First-principles data

At the revTPSS level, Na6CSe (space group P-6m2) (remark: doubtful: it includes the strain energy of another functional's geometry) shows a heat of formation of 0.1 eV per atom.